DFT results

adsorbate-free Ta(110), surface Ta atom (bonded to 10 Ta, and to C and O of the adsorbate; 0.1 Å above the adsorbate-free surface's top heavy atom) beside intact adsorbed acetic acid, at a coverage of 0.81/nm² by r²SCAN on r²SCAN+rVV10 geometries (remark: at best metastable, as a reacted form is lower) -> Bader effective charge of tantalum in the ground state 0.30 e, Ta Bader charge (core-hole state, incl. hole charge) -0.41 e
distorted, bare (100) slab of cubic TaN, surface Ta atom (bonded to 5 N, and to O of the adsorbate; 0.4 Å below the adsorbate-free surface's top heavy atom; one of 2 alike) beside intact adsorbed O3, at a coverage of 0.65/nm² by r²SCAN on r²SCAN+rVV10 geometries (remark: the thin slab distorts; the surface is metastable, as it has a lower form; at best metastable, as a reacted form is lower) -> Bader effective charge of tantalum in the ground state 2.04 e, Ta Bader charge (core-hole state, incl. hole charge) 1.58 e
ordered Hf0.5Zr0.5O2 (space group Pc), Ta–F complex (Ta_Hf–F_O), polar orthorhombic phase, Hf and Zr in alternate (001) planes, charge -2, on the O site with 2 Hf at 2.13 to 2.25 Å and 2 Zr at 2.13 to 2.26 Å, atom: Ta with 6 O at 2.02 to 2.60 Å and 1 Zr at 2.93 Å, part of the defect by r2SCAN -> ground-state partial charge on tantalum from Bader analysis 1.65 e